Calculated properties

a Cu monomer on Pt(100) was studied in PBEsol (remark: the same calculation in r2SCAN+rVV10 missed its lab check on barriers), where its hopping diffusion barrier in the easiest direction equals 0.853 eV and its barrier for exchange with a surface atom equals 0.922 eV. Within PBEsol, a H monomer on Os(0001) (remark: the same calculation in r2SCAN+rVV10 missed its lab check on barriers) is found to have a hopping diffusion barrier in the easiest direction of 0.120 eV. a Cu monomer on Re(0001) was studied in r2SCAN+rVV10 (remark: this method missed its lab check on barriers), where its hopping diffusion barrier in the easiest direction equals 0.194 eV. Within PBEsol, a lone W adatom on the Ga-alloyed Cu(111) surface, with Ga in 25% of top-layer sites (remark: not checked against measurements; functionals disagree on its spin; the added element's arrangement is assumed) is found to have a hopping diffusion barrier in the easiest direction of 0.182 eV and a barrier for exchange with a surface atom of 0.583 eV. Within PBEsol, Pt/W(110) (single adatom, 3% biaxial tensile strain) (remark: not checked against measurements) is found to have a hopping diffusion barrier in the easiest direction of 0.602 eV. Within r2SCAN+rVV10, an Ir monomer on Zr(0001) (remark: this method missed its lab check on barriers; the adatom is metastable, as it's lower once it enters or rearranges the surface; the slab's magnetism may be an artefact) is found to have a hopping diffusion barrier in the easiest direction of 0.432 eV. Within HSE06//r2SCAN+rVV10, a single Co adatom on bare β-Si3N4(0001) (remark: the same calculation in r2SCAN+rVV10 missed its lab check on barriers; the adatom is metastable, as it's lower once it enters or rearranges the surface; assumes that the spin changes freely along the path; the surface is metastable, as it has a lower form) is found to have a hopping diffusion barrier in the easiest direction of 1.087 eV. an isolated Ir atom adsorbed on 1L-MoS2 at +3% biaxial strain was studied in rev-vdW-DF2 (remark: the same calculation in r2SCAN+rVV10 missed its lab check on barriers), where its hopping diffusion barrier in the easiest direction equals 0.581 eV. Within PBEsol, a H monomer on Nb(100) (remark: the same calculation in r2SCAN+rVV10 missed its lab check on barriers) is found to have a hopping diffusion barrier in the easiest direction of 0.207 eV. a single W adatom on Mo(211) was studied in PBEsol (remark: the same calculation in r2SCAN+rVV10 missed its lab check on barriers; the adatom is metastable, as it's lower once it enters or rearranges the surface), where its hopping diffusion barrier in the easiest direction equals 0.664 eV, its hopping diffusion barrier in the second easiest direction equals 2.745 eV and its barrier for exchange with a surface atom equals 1.215 eV. Within rev-vdW-DF2, a lone H adatom on an octahedrally coordinated (1T) PtS2 monolayer (remark: the same calculation in r2SCAN+rVV10 missed its lab check on barriers) is found to have a hopping diffusion barrier in the easiest direction of 0.593 eV. one Al atom adsorbed on the bare (0001) surface of α-Al2O3 was studied in r2SCAN+rVV10 (remark: this method missed its lab check on barriers), where its hopping diffusion barrier in the easiest direction equals 0.877 eV. an Os monomer on Rh(111) was studied in PBEsol (remark: the same calculation in r2SCAN+rVV10 missed its lab check on barriers; functionals disagree on its spin), where its hopping diffusion barrier in the easiest direction equals 0.383 eV. a single P adatom on a clean WC(0001) slab terminated by W was studied in rev-vdW-DF2 (remark: the same calculation in r2SCAN+rVV10 missed its lab check on barriers), where its hopping diffusion barrier in the easiest direction equals 0.698 eV. Within PBEsol, a single Rh adatom on Pd(100) (remark: the same calculation in r2SCAN+rVV10 missed its lab check on barriers) is found to have a hopping diffusion barrier in the easiest direction of 1.103 eV and a barrier for exchange with a surface atom of 0.635 eV. a single Ru adatom on monolayer h-BN under 3% of biaxial tension was studied in HSE06//r2SCAN+rVV10 (remark: the same calculation in r2SCAN+rVV10 missed its lab check on barriers), where its hopping diffusion barrier in the easiest direction equals 0.374 eV. Ta/Ru(0001) (single adatom, 3% biaxial tensile strain) was studied in RPBE (remark: not checked against measurements), where its hopping diffusion barrier in the easiest direction equals 0.473 eV. a single Cr adatom on monolayer 1T-ZrS2 was studied in PBEsol (remark: the same calculation in r2SCAN+rVV10 missed its lab check on barriers; a closer site of lower spin may have been missed), where its hopping diffusion barrier in the easiest direction equals 0.906 eV. a single C adatom on clean GaAs(110) was studied in rev-vdW-DF2 (remark: the same calculation in r2SCAN+rVV10 missed its lab check on barriers; the adatom is metastable, as it's lower once it enters or rearranges the surface; it may sink or react before it hops; assumes that the spin changes freely along the path), where its hopping diffusion barrier in the easiest direction equals 0.923 eV and its hopping diffusion barrier in the second easiest direction equals 2.243 eV. Within PBEsol, a lone Ga adatom on an octahedrally coordinated (1T) SnS2 monolayer (remark: the same calculation in r2SCAN+rVV10 missed its lab check on barriers) is found to have a hopping diffusion barrier in the easiest direction of 0.179 eV. a single Au adatom on clean RuO2(110) was studied in rev-vdW-DF2 (remark: the same calculation in r2SCAN+rVV10 missed its lab check on barriers), where its hopping diffusion barrier in the easiest direction equals 0.278 eV. Within PBEsol, Pt/m-HfO2(-111) (single adatom, clean surface) (remark: the same calculation in r2SCAN+rVV10 missed its lab check on barriers; the adatom is metastable, as it's lower once it enters or rearranges the surface) is found to have a hopping diffusion barrier in the easiest direction of 1.096 eV. a single silver adatom on titanium (0001) subjected to 1.5% in-plane biaxial compression was studied in r2SCAN+rVV10 (remark: not checked against measurements), where its hopping diffusion barrier in the easiest direction equals 0.026 eV. a single Zn adatom on θ-TaN(0001) carrying a complete NH layer on the next N sites was studied in RPBE (remark: the same calculation in r2SCAN+rVV10 missed its lab check on barriers; the program warned about an electronic state; an idealized termination), where its hopping diffusion barrier in the easiest direction equals 0.000 eV. Within PBEsol, a Pb monomer on Al(100) (remark: the same calculation in r2SCAN+rVV10 missed its lab check on barriers) is found to have a hopping diffusion barrier in the easiest direction of 0.507 eV. a single Sb adatom on Ta(100) was studied in RPBE (remark: the same calculation in r2SCAN+rVV10 missed its lab check on barriers), where its hopping diffusion barrier in the easiest direction equals 1.756 eV. Within PBEsol, a lone aluminum adatom on monolayer MoTe2 (remark: the same calculation in r2SCAN+rVV10 missed its lab check on barriers; the program warned about an electronic state) is found to have a hopping diffusion barrier in the easiest direction of 0.247 eV. Within PBEsol, a single Cr adatom on monolayer WSe2 (remark: the same calculation in r2SCAN+rVV10 missed its lab check on barriers; a closer site of lower spin may have been missed) is found to have a hopping diffusion barrier in the easiest direction of 0.228 eV. Within r2SCAN+rVV10, a lone N adatom on an octahedrally coordinated (1T) HfS2 monolayer (remark: this method missed its lab check on barriers; the adatom is metastable, as it's lower once it enters or rearranges the surface; it may sink or react before it hops; may depend on the cell and k-mesh) is found to have a hopping diffusion barrier in the easiest direction of 1.314 eV. Within PBEsol, a single Pt adatom on Ir(111) under 1.5% of biaxial compression (remark: not checked against measurements) is found to have a hopping diffusion barrier in the easiest direction of 0.273 eV. a lone iridium adatom on monolayer WS2 was studied in rev-vdW-DF2 (remark: the same calculation in r2SCAN+rVV10 missed its lab check on barriers), where its hopping diffusion barrier in the easiest direction equals 1.095 eV. Within rev-vdW-DF2, a single Pb adatom on clean TiN(100) (remark: the same calculation in r2SCAN+rVV10 missed its lab check on barriers; the program warned about an electronic state) is found to have a hopping diffusion barrier in the easiest direction of 0.533 eV.